First-principles data

* the reaction NH3* + O* → NH2* + OH* on Ru(0001) precovered with 5.9 O per nm², 1.02 nm² cell: optB88-vdW//rev-vdW-DF2 (remark: not checked against measurements) Δ<sub>r</sub>E for separately adsorbed species 0.91 eV
* dissociation of adsorbed SiF2I2 into adsorbed SiFI2 and F on the Ni/Si-terminated NiSi(111) surface: RPBE//rev-vdW-DF2 (remark: not checked against measurements) Δ<sub>r</sub>E for separately adsorbed species -1.17 eV
* H atom transfer from adsorbed SiHI to the Si-terminated CoSi<sub>2</sub>(111) surface, leaving SiI*: RPBE//rev-vdW-DF2 (remark: not checked against measurements) Δ<sub>r</sub>E for separately adsorbed species -0.33 eV
* Pt(CH<sub>3</sub>)<sub>2</sub>(CO)<sub>2</sub>* → Pt(CH<sub>2</sub>)(CH<sub>3</sub>)(CO)<sub>2</sub>* + H* step on the Si-terminated PtSi(011) slab (axes b < a < c): r2SCAN+rVV10//rev-vdW-DF2 (remark: this method puts whole depositions too far uphill) Δ<sub>r</sub>E for separately adsorbed species -1.11 eV
* bare Cu(111), reaction RuCp2 → Ru(C5H5)* + C5H5* (RuCp2 = bis(cyclopentadienyl)ruthenium), 0.88 nm² cell: RPBE//r2SCAN+rVV10 (remark: not checked against measurements) E(adsorbed products) − E(separated reactants) 1.84 eV
* reaction Ti(N(CH3)2)3(Cp)* + H* → Ti(N(CH3)2)2(Cp)* + HN(CH3)2* on Si-terminated C49-TiSi2(021) (axes a < c < b): optB88-vdW//rev-vdW-DF2 (remark: this method puts whole depositions too far uphill) Δ<sub>r</sub>E for separately adsorbed species -0.86 eV
* bare molybdenum(110), reaction Mo(CO)6 → Mo(CO)5* + CO* at a full inhibitor layer of C6H6 (bound by C6H6 → C6H5* + ½ H2; 2.6 per nm²), less one molecule per cell,, supercell area of 1.54 nm²: rev-vdW-DF2//r2SCAN+rVV10 (remark: not checked against measurements) E(adsorbed products) − E(separated reactants) -4.21 eV
* otherwise H-passivated Si(001)-2×1 surface with non-rebonded SB steps, reaction AsH2* + H* → AsH* + H2(g) (elimination from an adsorbed fragment; the group's H leaves with the other site's H, and its As atom bonds to that site) at two neighbouring atoms of a step's edge (Si-AsH2 and Si-H), surface supercell of 4.73 nm²: HSE06-D3(BJ)//r2SCAN+rVV10 with a CCSD(T) cluster correction (remark: not checked against measurements) reaction energy including product desorption 0.95 eV, pre-desorption reaction energy (to adsorbed products) 0.89 eV, E<sub>des</sub> of the gaseous product 0.07 eV
* bare tantalum(110), reaction HfCl4 → HfCl2* + Cl* + Cl* (in which further bonds part too), supercell area of 1.23 nm²: rev-vdW-DF2//r2SCAN+rVV10 (remark: not checked against measurements; other bonds change too) E(adsorbed products) − E(separated reactants), with the surface annealed -3.05 eV
* reaction Al(hfac)(CH3)* → Al(hfac)* + CH3* on Rh(111), hfac: hexafluoroacetylacetonate: r2SCAN+rVV10//rev-vdW-DF2 (remark: this method puts whole depositions too far uphill; the slab's lower magnetic state isn't used) Δ<sub>r</sub>E for separately adsorbed species 0.46 eV
* borosilicate glass with an atomic ratio B:Si = 4:15 (modeled as Si<sub>30</sub>B<sub>8</sub>O<sub>72</sub>), reaction B-O + HF → B-F + H-O of one molecule with one B-O bond, at a representative 1.36 Å B–O bond, attacked B coordinated by 3 O, leaving O by 1 B and 1 Si, B–O–Si angle 125°: r2SCAN on r2SCAN+rVV10 geometries (remark: the same calculation in r2SCAN+rVV10 missed its lab check on reaction energies; the glass is a bond-switching model; the attacked bond doesn't fully break) energy of the product minus that of the free molecule plus the empty glass -0.34 eV
* Mo(NH<sub>3</sub>)(CO)<sub>2</sub>* → Mo(NH<sub>2</sub>)(CO)<sub>2</sub>* + H* on the Mo/N-terminated β-Mo<sub>2</sub>N(001) surface: optB88-vdW//rev-vdW-DF2 (remark: this method puts whole depositions too far uphill; the surface itself rearranges) Δ<sub>r</sub>E for separately adsorbed species -0.40 eV
* clean (111) surface of Ir, reaction NMe2* + H* → HNMe2 (ligand's removal by adsorbed hydrogen; following HNMe2 → NMe2* + H*), surface supercell of 1.02 nm²: RPBE//r2SCAN+rVV10 (remark: not checked against measurements) reaction energy including product desorption -0.29 eV, pre-desorption reaction energy (to adsorbed products) -0.75 eV, E<sub>des</sub> of the gaseous product 0.46 eV
* a-SiO<sub>2</sub> with a surface OH coverage of 4.1 per nm², reaction C6H4N3* + H* → benzotriazole at a full inhibitor layer of benzotriazole (bound by benzotriazole + OH* → C6H4N3* + H2O; 2.1 per nm²), supercell area of 1.45 nm²: rev-vdW-DF2//r2SCAN+rVV10 (remark: r2SCAN+rVV10 missed its lab check on layers' densities and losses; one patch of a glass that a learned potential made; the slab has a lower form) E<sub>rxn</sub>, adsorbed final state 1.77 eV, reaction energy including product desorption 2.63 eV, product desorption energy 0.86 eV
* the reaction Ni(dmap)2* + H* → Ni(dmap)* + Hdmap* on Ni-terminated δ-Ni2Si(100) (axes b < a < c), Hdmap: 1-dimethylamino-2-propanol, dmap: 1-dimethylamino-2-propoxide: optB88-vdW//rev-vdW-DF2 (remark: this method puts whole depositions too far uphill) Δ<sub>r</sub>E for separately adsorbed species -1.38 eV
* splitting of adsorbed HI into hydrogen and iodine adatoms on the ruthenium/silicon-terminated (110) face of RuSi with the CsCl crystal structure: r2SCAN+rVV10//rev-vdW-DF2 (remark: not checked against measurements) Δ<sub>r</sub>E for separately adsorbed species -1.32 eV
* dissociation of adsorbed CHNC(CH3)NC into adsorbed CNC(CH3)NC and H on Ni(111): RPBE//rev-vdW-DF2 (remark: not checked against measurements) Δ<sub>r</sub>E for separately adsorbed species -0.85 eV
* reaction TiCpCl3* + Al* → TiCpCl2* + AlCl* on Al-terminated γ-TiAl(110): r2SCAN+rVV10//rev-vdW-DF2 (remark: this method puts whole depositions too far uphill; the energy of spin polarization is rev-vdW-DF2's; the slab's lower magnetic state isn't used) Δ<sub>r</sub>E for separately adsorbed species -1.91 eV
* the reaction RhH(PF3)3* → RhH(PF3)2* + PF3* on Si-terminated MnP-type RhSi(011) (axes b < a < c): r2SCAN+rVV10//rev-vdW-DF2 (remark: this method puts whole depositions too far uphill) Δ<sub>r</sub>E for separately adsorbed species -0.60 eV
* reaction Ta(N(CH3)2)2(NH2)* → Ta(N(CH3)2)(NH2)* + N(CH3)2* on N-terminated ε-TaN(10-11): RPBE//rev-vdW-DF2 (remark: this method puts whole depositions too far uphill) Δ<sub>r</sub>E for separately adsorbed species -0.23 eV
* AlN(0001) with a mixed 3:1 NH<sub>2</sub>:NH<sub>3</sub> termination, one group on every top Al atom, reaction N-H* + Hf(NMe2)4 → N-Hf(NMe2)3* + HNMe2 (Hf(NMe2)4 = tetrakis(dimethylamido)hafnium), supercell area of 1.00 nm²: r2SCAN+rVV10 (remark: not checked against measurements; includes a surface proton's move; the polar slab has an unscreened field) reaction energy from the separated reactants to the separated products -1.30 eV
* a-HfO<sub>2</sub> with a surface OH coverage of 6.7 per nm², reaction C4H10N* + H2O → BuNH2 + OH* at a full inhibitor layer of butylamine (bound by BuNH2 + OH* → C4H10N* + H2O; 4.2 per nm²), supercell area of 1.19 nm²: rev-vdW-DF2//r2SCAN+rVV10 (remark: r2SCAN+rVV10 missed its lab check on layers' densities and losses; one patch of a glass that a learned potential made) E(adsorbed products) − E(separated reactants) -0.68 eV, reaction energy from the separated reactants to the separated products -0.15 eV, product desorption energy 0.53 eV
* CH<sub>3</sub>N(CH)CH<sub>3</sub>* dissociation to CH<sub>3</sub>N(C)CH<sub>3</sub>* + H* on the NiAl(110) surface exposing both Al and Ni: optB88-vdW//rev-vdW-DF2 (remark: not checked against measurements) Δ<sub>r</sub>E for separately adsorbed species 0.13 eV
* clean TiN(100) surface, reaction HfCp2Cl2 → Hf(C5H5)Cl2* + C5H5* (HfCp2Cl2 = dichlorobis(cyclopentadienyl)hafnium), supercell area of 1.16 nm²: optB88-vdW//r2SCAN+rVV10 (remark: not checked against measurements) E(adsorbed products) − E(separated reactants), with the surface annealed -2.15 eV
* H atom transfer from adsorbed CH<sub>2</sub>OH to the Si-terminated Mo<sub>3</sub>Si(110) surface, leaving HCHO*: r2SCAN+rVV10//rev-vdW-DF2 (remark: not checked against measurements) Δ<sub>r</sub>E for separately adsorbed species 0.17 eV
* reaction Cu(iPr-amd)* + H* → Cu* + HiPr-amd* on Al-terminated θ-CuAl2(001), HiPr-amd: N,N'-diisopropylacetamidine, iPr-amd: N,N'-diisopropylacetamidinate: rev-vdW-DF2 (remark: this method puts whole depositions too far uphill; the surface itself rearranges) Δ<sub>r</sub>E for separately adsorbed species 0.07 eV
* porous organosilicate glass (SiCOH) with a CH3:Si ratio of 2:3 (Si<sub>27</sub>C<sub>18</sub>O<sub>45</sub>H<sub>54</sub> model), reaction Si-O + H2 → Si-H + H-O of one molecule with one Si-O bond, one bond selected for low E<sub>TS</sub>, r = 1.62 Å, θ(Si–O–Si) = 136°, nearest neighbors of attacked Si: 3 O and 1 C, of leaving O: 2 Si: rev-vdW-DF2 on r2SCAN+rVV10 geometries (remark: the same calculation in r2SCAN+rVV10 missed its lab check on reaction energies; the glass is a bond-switching model) energy of the product minus that of the free molecule plus the empty glass 1.20 eV
* SiCl<sub>3</sub>OH* → SiCl<sub>3</sub>* + OH* on Si-terminated tetragonal WSi<sub>2</sub>(112): optB88-vdW//rev-vdW-DF2 (remark: not checked against measurements) Δ<sub>r</sub>E for separately adsorbed species -1.13 eV
* the reaction MoO(OH)* + H* → MoO* + H2O* on Si-terminated tetragonal MoSi2(112): optB88-vdW//rev-vdW-DF2 (remark: this method puts whole depositions too far uphill) Δ<sub>r</sub>E for separately adsorbed species 1.23 eV
* bare tungsten(110), reaction CF3COOH → C2OF3* + O* + H* (in which further bonds part too), supercell area of 1.13 nm²: r2SCAN+rVV10 (remark: not checked against measurements; other bonds change too) E(adsorbed products) − E(separated reactants), with the surface annealed -5.44 eV
* fluorinated monoclinic ZrO<sub>2</sub>(-111) surface at a F coverage of 18.0 nm⁻², ligand transfer F* + HCl → Cl* + HF, which hands Cl to a top Zr atom (originally bonded to 5 F and 3 O), cell area 1.33 nm²: ωB97M-V//r2SCAN+rVV10 (remark: not checked against measurements; the ligand ends on another atom; the starting site has a lower form; the surface is metastable, as it has a lower form) reaction energy from the separated reactants to the separated products 0.34 eV
* 4H-SiC(0001):H (one Si–H bond per topmost Si), reaction Si-H* + Hf(NMe2)4 → Si-NMe2* + HfH(NMe2)3 (Hf(NMe2)4 = tetrakis(dimethylamido)hafnium), supercell area of 0.98 nm²: HSE06-D3(BJ)//r2SCAN+rVV10 (remark: not checked against measurements; on the hexagonally stacked one of this polytype's two terraces) reaction energy from the separated reactants to the separated products 0.70 eV